Computed values

anatase TiO2, Cr_Ti center, charge 0, spin 1, about C2v symmetry, nucleus: Cr with 6 O at 1.77 to 2.06 Å, part of the defect and with the most spin
functional: HSE06
remark: not checked against measurements
quadrupole coupling eQVzz/h of ⁵³Cr: 26.9 MHz
field-gradient asymmetry η: 0.19